Computed values

According to HSE06, Li_Mg-N_O in MgO [Fm-3m, cubic] (charge 0, spin 1, about C2v symmetry, nucleus: O with 6 Mg at 2.09 to 2.11 Å, 3.01 Å from the atom with the most spin, mean of 2 alike) has an isotropic ¹⁷O hyperfine coupling a of 1.32 MHz, an axial ¹⁷O hyperfine coupling b (A∥ = a + 2b) of -0.14 MHz, a quadrupole coupling eQVzz/h of ¹⁷O of -0.30 MHz, a field-gradient asymmetry η of 0.88, a net spin on the atom (in its Voronoi cell) of -0.003 electrons and a net p spin on the atom (in its PAW sphere) of -0.002 electrons.
According to DD-PBE0 on HSE06 geometries, the Pd_Al defect in α-Al2O3 [R-3c, rhombohedral] (charge -1, spin 1, about C3 symmetry, nucleus: O with 4 Al at 1.85 to 1.99 Å, 4.77 Å from the atom with the most spin, mean of 3 alike) has an isotropic ¹⁷O hyperfine coupling a of -1.18 MHz, an axial ¹⁷O hyperfine coupling b (A∥ = a + 2b) of -0.43 MHz, a quadrupole coupling eQVzz/h of ¹⁷O of 2.80 MHz and a net spin on the atom (in its Voronoi cell) of 0.004 electrons.